We ran PBE+D3(BJ) on a neutral Nb vacancy in VNbS4 (space group P-6m2) (24-atom cell) and found that its N(E) within ~0.4 eV of EF is 0.563 states/eV per atom, its spin polarization near EF is -13.19 %, its cell spin magnetic moment is 2.495 μ_B and its largest local spin magnetic moment μ_spin is 0.645 μ_B. When hexagonal TiBaTe3 (space group #194) is calculated with DFT-LDA, the N(E) within ~0.4 eV of EF is 0.515 states/eV per atom. When hcp Sr is calculated with DFT-LDA, the N(E) within ~0.4 eV of EF is 1.078 states/eV per atom. When the Hg_Al defect (next to 6 Al and 8 Ru) in tetragonal Al3Ru2 (space group #139) (1 in 15) is calculated with SCAN, the N(E) within ~0.4 eV of EF is 0.276 states/eV per atom. We ran GGA-PBEsol on the Hf_Ti defect in B1 TiC (1 in 16) and found that its N(E) within ~0.4 eV of EF is 0.155 states/eV per atom. We ran GGA-PBEsol on a neutral Ti vacancy in TiWAl6 (space group Cmmm) (32-atom cell) and found that its N(E) within ~0.4 eV of EF is 0.325 states/eV per atom. We ran DFT-LDA on hP12-WB2 (space group P63/mmc) and found that its N(E) within ~0.4 eV of EF is 0.281 states/eV per atom. We ran WC on A15 SnZr3 (space group #223) and found that its N(E) within ~0.4 eV of EF is 1.250 states/eV per atom. We ran GFN1-xTB (tight binding) on the V_Ta^{×} defect in trigonal TaSi4C5 (space group #156) (40-atom cell) and found that its N(E) within ~0.4 eV of EF is 0.194 states/eV per atom. When the V_Ta^{×} defect (4-fold site) in orthorhombic Ta5Ge3 (space group #69) (32-atom cell) is calculated with GGA-PBEsol, the N(E) within ~0.4 eV of EF is 0.382 states/eV per atom. When monoclinic MoHf3N2 (space group #5) is calculated with rSCAN, the N(E) within ~0.4 eV of EF is 0.483 states/eV per atom. We ran GGA-PBEsol on the V_C^{×} defect (next to 6 Ta) in trigonal NbTa2C3 (space group #164) (24-atom cell) and found that its N(E) within ~0.4 eV of EF is 0.359 states/eV per atom.